Calculated properties

| compound | symmetry | theory | result |
|---|---|---|---|
| K2TlNiF6 | R-3 | r2SCAN+U | hole effective mass in the ab plane 1.8 m_0 |
| Pb2CdI6 | P-31m | r2SCAN+rVV10 | hole effective mass in the ab plane 1.1 m_0; hole mass parallel to the c-axis 1.2 m_0 |
| Li2HgSnSe4 | I-42m | r2SCAN+rVV10 | hole effective mass in the ab plane 0.78 m_0; hole mass parallel to the c-axis 0.97 m_0 |
| Rb2PmDySe4 | P2/m | r2SCAN+rVV10 | effective mass of holes in the a direction 0.52 m_0; effective mass of holes in the b direction 0.52 m_0; m_h* (⊥ ab plane) 3.2 m_0 |
| Y2WO6 | P2/c | r2SCAN | hole effective mass m_h* at 14° from [001] 4.8 m_0; effective mass of holes in the b direction 5.8 m_0; effective mass of holes at 14° to the bc-plane normal 6.7 m_0 |
| LaSbF8 | P21/m | r2SCAN | m_h at 2° to [100] 14 m_0; effective mass of holes in the b direction 17 m_0 |
| Sn2WO5 | P2_1/c | r2SCAN+rVV10 | effective mass of holes at 7° to the bc-plane normal 2.0 m_0; hole effective mass m_h* at 7° from [001] 3.2 m_0; effective mass of holes in the b direction 6.3 m_0 |
| Co3O3(PO4) | R3m | r2SCAN+U | hole effective mass in the ab plane 5.5 m_0; hole mass parallel to the c-axis 12 m_0 |